Calculated properties

DFT (r2SCAN) gives MgV₂N₃ (R3̄m, rhombohedral) (remark: the magnetic order is undecided) a magnetic moment of 0.0 μB per atom. r2SCAN+rVV10 predicts that Cs₃SbF₆ (R3, rhombohedral) has a magnetic moment of 0.0 μB per atom. DFT (r2SCAN) gives KNaSrHgSbAs (Pmc21) a magnetic moment of 0.0 μB per atom. hybrid DFT (HSE06) gives ZnAs (Pbca, orthorhombic) a magnetic moment of 0.0 μB per atom. r2SCAN+rVV10 gives wurtzite InN (P6₃mc, hexagonal) a magnetic moment of 0.0 μB per atom. HSE06+D3 predicts that Ga₃Se₂S (C2/m, monoclinic) has a magnetic moment of 0.0 μB per atom. DFT (r2SCAN) gives Al₅Si₃ (Pmma, orthorhombic) a magnetic moment of 0.0 μB per atom. DFT (r2SCAN) predicts that LiCu₂O₃ (Cc, monoclinic) has a magnetic moment of 0.0 μB per atom.